Computed values

We ran r2SCAN on HSE06 geometries on a complex of Hf at the Ga position and Li at the Ga position in β-Ga₂O₃ (charge 0, spin 1/2, on the Ga site with 6 O at a mean 2.00 Å and the Ga site with 6 O at a mean 2.00 Å, about C1 symmetry, nucleus: Ga with 6 O at 1.93 to 2.06 Å, 2.06 Å from the atom with the most spin) and found that its ⁶⁹Ga nuclear quadrupole coupling eQV_zz/h is 17.1 MHz and its atomic spin population (Voronoi partitioning) is -0.007 electrons.

We ran HSE06 on r2SCAN geometries on a Zn atom (bonded to 4 O; 3.70 Å from the defect) at an O vacancy holding one H (charge -1; as H on metal; the missing O was bonded to 1 Ga and 2 Zn; nearest metals Zn at 1.5 Å, Ga at 1.6 Å, Zn at 1.9 Å, Ga at 3.2 Å and Zn at 3.2 Å) in amorphous Ga-Zn oxide (Ga:Zn = 1:2) (remark: such values missed their lab check; a learned potential made the glass; metals trap two of the electrons, and in HSE06 such forms are almost never as stable as charge +1) and found that its C_Q(⁶⁷Zn) is 19.3 MHz.

We ran r2SCAN ΔSCF on r2SCAN+rVV10 geometries on a Cl atom (in Cl4Ta; bonded to Ta, and to Hf of the surface; one of 2 alike) of reacted TaCl5 (split into Cl4Ta (on Hf and O) and Cl (on Hf)) on bare m-HfO₂(001) surface (surface coverage 0.95 nm⁻²) (remark: its lab check passed, but had no case like this; the surface is metastable, as it has a lower form; other products may be lower) and found that its EB(Cl 2p3/2) (adsorbate-free surface E_vac = 0, calibrated to one experimental line) is 204.64 eV.

We ran rev-vdW-DF2 on the conversion of adsorbed HCOOH to adsorbed HCOO plus adsorbed hydrogen on Ru(101̄5) covered beforehand by 1.2 DMBD per nm² (1.69 nm² cell, dmbd: 2,3-dimethylbutadiene) (remark: not checked against measurements; an adsorbed state may be short-lived) and found that its ΔrE for separately adsorbed species is -1.29 eV.